Computed values

Within DFT (LDA), Y4P2S3 (space group P-6m2) is found to have a heat of formation of -1.7 eV/atom.
Within SevenNet-l3i5 (machine-learned potential), SrCaIr₂O₆ (space group Amm2) is found to have a heat of formation of -1.6 eV/atom.
Within DFT-PBE, brookite TiO2 (space group Pbca) is found to have a heat of formation of -3.0 eV/atom. Experiment gives TiO2 (Pbca) a formation enthalpy of -941.8 kJ/mol (brookite, 298 K).
Within PBE+D4, a 2D form of Ga₂TeS (remark: doubtful: it includes the strain energy of another functional's geometry) is found to have a heat of formation of -0.4 eV/atom.
LaNd₃Zr₄O₁₄ (space group R3̄m) was studied in DFT-PBEsol, where its heat of formation equals -3.6 eV/atom.
Within DFT-PBEsol, W₃Mo₂Si₁₀ (space group C2/m) is found to have a heat of formation of -0.5 eV/atom.
In2Al5 (space group C2/m) was studied in PET-OMat-S (machine-learned potential), where its heat of formation equals 0.1 eV/atom.
Ga₄TeS₃Se₂ (space group P1) was studied in MACE-MPA-0 (machine-learned potential), where its heat of formation equals -0.6 eV/atom.
PbSnSeS (space group C2) was studied in rev-vdW-DF2 (remark: doubtful: it includes the strain energy of another functional's geometry), where its heat of formation equals -0.6 eV/atom.
BiSbSeTe₂ (space group R3m) was studied in RPBE+D3, where its heat of formation equals -0.2 eV/atom.
Within PBE+D3(BJ), Ta3NbS8 (space group C2/m) is found to have a heat of formation of -1.1 eV/atom.
Within MACE-MPA-0 (machine-learned potential), MgZnO₂ (space group Ama2) is found to have a heat of formation of -2.1 eV/atom.
full-Heusler NbFe₂Al (space group Fm3̄m) was studied in DFT-PBEsol (remark: doubtful: it includes the strain energy of another functional's geometry), where its heat of formation equals -0.4 eV/atom.
Within DFT-PBEsol, WCo₂ (space group Fd3̄m) is found to have a heat of formation of 0.0 eV/atom.
Al₃As₂PO₁₂ (space group C2) was studied in MACE-MPA-0 (machine-learned potential), where its heat of formation equals -2.4 eV/atom.
Ta₅Sb₄ (space group I4/m) was studied in DFT-PBEsol, where its heat of formation equals -0.2 eV/atom.
MoGeC2 (space group P3m1) was studied in DFT-PBEsol, where its heat of formation equals 0.5 eV/atom.
Within DFT (LDA), CrSn₂ (space group P6₄22) (remark: doubtful: it includes the strain energy of another functional's geometry) is found to have a heat of formation of 0.4 eV/atom.
CSi₃ (space group P3m1) was studied in r2SCAN+rVV10 (remark: doubtful: it includes the strain energy of another functional's geometry), where its heat of formation equals 0.3 eV/atom.
Within PBE+D3, a 2D form of BiSbSe₃ (space group R3m) (layer number N = 1) (remark: doubtful: it includes the strain energy of another functional's geometry) is found to have a heat of formation of -0.3 eV/atom.
Cd₂Zn₂TeSe₃ (space group Fmm2) was studied in MACE-MPA-0+D3(BJ) (machine-learned potential), where its heat of formation equals -0.5 eV/atom.
A 2D form of Sb₄SeS₅ was studied in DFT-PBEsol, where its heat of formation equals -0.3 eV/atom.
IrCu3Al5 (space group Imm2) was studied in PET-OMat-S (machine-learned potential), where its heat of formation equals -0.2 eV/atom.
Zr₃TiO₈ (space group I4̄2m) was studied in r2SCAN+rVV10, where its heat of formation equals -3.7 eV/atom.